Compound  Symmetry  Method  Result
MnHfV2O8  I-4m2  r2SCAN+U  mass density 5.40 g/cm3; formation energy ΔE_cp relative to the most competing phases 16 meV per atom
YAu  Cmcm  DFT (PBE)  mass density 9.83 g/cm3; formation energy ΔE_cp relative to the most competing phases -83 meV per atom; cohesive energy (E_coh) 4.52 eV atom⁻¹; DOS at the Fermi level 0.75 per eV per atom
LiAu₇  Im3̄m  DFT (r2SCAN)  mass density 16.66 g/cm3; formation energy ΔE_cp relative to the most competing phases 49 meV per atom; DOS at the Fermi level 0.32 per eV per atom
Li9Mn4Ti3O16  R3  DFT (r2SCAN)  mass density 3.99 g/cm3; formation energy ΔE_cp relative to the most competing phases 34 meV per atom; cohesive energy (E_coh) 5.23 eV atom⁻¹